* cubic NiO, temperature: 300: Boltzmann equation in r2SCAN+U mean width of the phonons, as a share of their frequency, at 300 K by the Boltzmann equation in r2SCAN+U 1.29 %, share of the lattice thermal conductivity that is tunnelling between modes at 300 K by the Boltzmann equation in r2SCAN+U 0.35 %
* CaSc4Rh5 (space group P4/mmm): Meep, on r2SCAN contrast of the mask's dense lines 91.9 %, mask's difference in best focus between two pitches 12.1 nm
* Ga4SnO8 (space group C2/m): DFT (r2SCAN) electronic permittivity by r2SCAN 3.64
* trigonal In3Se4 (indium selenide) (space group P-3m1): r2SCAN+rVV10 ratio of the second-greatest to the greatest of the three principal plasma energies 1, share of sunlight that a flat surface absorbs 74 %, transmittance of daylight through a film 10 nm thick 80 %, plasmonic quality −ε1/ε2 at 633 nm 0.00, reflectance at 633 nm 19 %, contrast of the reflectance between polarisations at 633 nm 4 points
* monoclinic NaCa3Nb4O12 (sodium calcium niobium oxide) (space group Pm): DFT (r2SCAN) contrast of the reflectance between polarisations at 633 nm 20 points, mean ε2 of the transitions between bands from 800 to 2500 nm 1.3, mean absorption of a small sphere in water from 700 to 1350 nm 42.8 μm² per μm³, mean absorption of a small sphere in water from 400 to 700 nm 4.3 μm² per μm³
* orthorhombic LaCrO3: r2SCAN+U energy given off in reacting with ice 0.08 eV per molecule
* orthorhombic intermetallic CaAu2 (031) surface (space group Imma): DFT (PBEsol) work function 3.30 eV
* hexagonal InSiPS (space group P63mc): HSE06 with spin-orbit coupling where it matters, over all directions mean electron mass 0.39 m_e
* orthorhombic CTe2 (011) surface (space group Cmce): r2SCAN+rVV10 surface energy 0.17 J/m2
* Ti5Be2B8 (space group Cmmm): DFT (r2SCAN) phonon-limited resistivity at 300 K along the best direction in r2SCAN, with any correction for spin-orbit coupling 9.34 μΩ cm
* cubic ZrPtGe (zirconium platinum germanide) (space group F-43m): DFT (r2SCAN) shear modulus 67 GPa, Young's modulus 175 GPa
* monoclinic Cs4BeBiAs (cesium beryllium bismuth arsenide) (space group P21/m), temperature: 300: r2SCAN+rVV10 lattice thermal conductivity in its best direction at 300 K by the Boltzmann equation in r2SCAN 0.46 W/(m K), mean lattice thermal conductivity with one isotope of each element at 300 K by the Boltzmann equation in r2SCAN 0.45 W/(m K), share of the heat-carrying phonons' scattering that is by four-phonon collisions at 300 K by the Boltzmann equation in r2SCAN 14.7 %, free path beyond which half of the heat is carried at 300 K by the Boltzmann equation in r2SCAN 17.8 nm, lattice thermal conductivity along a at 300 K by the Boltzmann equation in r2SCAN 0.44 W/(m K), lattice thermal conductivity along b at 300 K by the Boltzmann equation in r2SCAN 0.45 W/(m K)
* hexagonal CaMgSn3O8 (calcium magnesium tin oxide) (space group P63mc): DFT (r2SCAN) shear modulus 53 GPa, Young's modulus 138 GPa
* monoclinic Ca2Al3C4 (calcium aluminum carbide) (space group C2/m): DFT (r2SCAN) calculated least direct gap 1.84 eV
* monoclinic KVCl6 (potassium vanadium chloride) (space group C2/c), (110) surface: r2SCAN+rVV10 (remark: may be polar) surface energy 0.21 J/m2
* Ti2CuB3 (space group Cmcm): a learned potential, quasi-harmonic to first order, on a structure that the potential relaxed and DFT didn't mean linear thermal expansion at 300 K by a learned potential 6.7 10⁻⁶/K, mean linear thermal expansion from 300 to 1000 K by a learned potential 8.4 10⁻⁶/K, mean Grüneisen parameter at 300 K by a learned potential 1.46, thermal pressure coefficient at 300 K by a learned potential 4.22 MPa/K, thermal expansion along a at 300 K by a learned potential 7.9 10⁻⁶/K, thermal expansion along b at 300 K by a learned potential 7.6 10⁻⁶/K
* orthorhombic Ra2HfO4 (radium hafnium oxide) (space group Pnma): G₀W₀@r2SCAN (with r2SCAN's spin-orbit coupling added) calculated least direct gap by G0W0 with spin-orbit coupling 5.26 eV, calculated excess of the least direct gap over the band gap by G0W0 with spin-orbit coupling 0.00 eV
* monoclinic Tl2TiO3 (thallium titanium oxide) (space group C2/c): r2SCAN+U density 7.58 g/cm³, energy above competing phases 36 meV/atom
* orthorhombic Fe6GeTe6S2 (space group C222): r2SCAN+rVV10, harmonic lowest optical phonon at Γ (negative if imaginary) by r2SCAN 17 cm⁻¹, highest phonon at Γ without the LO shift by r2SCAN 342 cm⁻¹, lowest phonon among the waves that double the cell (negative if imaginary) by r2SCAN 9 cm⁻¹, most imaginary phonon (negative, or 0 if there is none) by r2SCAN 0 cm⁻¹, top of the phonon spectrum by r2SCAN 342 cm⁻¹, mean phonon frequency by r2SCAN 161 cm⁻¹
* RhO(OH) (space group Pnma), no spin: r2SCAN+U energy of formation -1.07 eV/atom
* hexagonal ordered Ta0.5Nb0.5S2 (space group P-6m2): r2SCAN, from the optical spectrum plasma energy of the free electrons 2.95 eV
* monoclinic ordered Rb0.25K0.75HgSbTe2.5Se0.5 (space group Pm), temperature: 300: Boltzmann equation in r2SCAN mean lattice thermal conductivity in r2SCAN at 300 K 0.24 W/(m K), lattice thermal conductivity in its worst direction at 300 K by the Boltzmann equation in r2SCAN 0.20 W/(m K), ratio of the best direction's lattice thermal conductivity to the worst's at 300 K by the Boltzmann equation in r2SCAN 1.42, mean width of the phonons, as a share of their frequency, at 300 K by the Boltzmann equation in r2SCAN 7.22 %, share of the lattice thermal conductivity that is tunnelling between modes at 300 K by the Boltzmann equation in r2SCAN 38.04 %
* orthorhombic MgPd3O6 (magnesium palladium oxide) (space group Cmmm), (021) surface: r2SCAN+rVV10 ionization energy 6.25 eV
* trigonal intermetallic Rh3Zn2Al (space group P-3m1): DFT (r2SCAN) volume 13.2 Å³/atom
* VNiBe2 (space group Fm-3m), (311) surface: DFT (PBEsol) surface energy 2.55 J/m2
* tetragonal intermetallic CaCo2Zn2 (space group I4/mmm): DFT (r2SCAN) density 5.77 g/cm³, energy above competing phases 299 meV/atom, cohesive energy 2.78 eV/atom, states at Fermi level 0.36 per eV per atom
* KNa11Al4F24 (space group R3): DFT (r2SCAN) static permittivity 8.4
* rhombohedral ScInTeSe (space group R3m): DFT (r2SCAN) volume 28.2 Å³/atom
* ReAlSi (space group P4/nmm): r2SCAN+rVV10 net moment 0.00 μB/atom
* tetragonal ordered BiOI0.2Cl0.8 (001) surface (space group P4/ncc): r2SCAN+rVV10 surface energy 0.11 J/m2
* ZnAlON (space group Pca21): DFT (r2SCAN) volume 11.0 Å³/atom
* tetragonal ordered AlSb0.5P0.5 (space group I-42d): DFT (r2SCAN) electron-phonon coupling λ with 0.1 holes per atom in r2SCAN 0.73, logarithmic mean energy of the phonons that couple with 0.1 holes per atom in r2SCAN 12.9 meV, superconducting temperature by anisotropic theory with 0.1 holes per atom in r2SCAN 5.1 K, superconducting temperature with 0.1 holes per atom in r2SCAN 5.0 K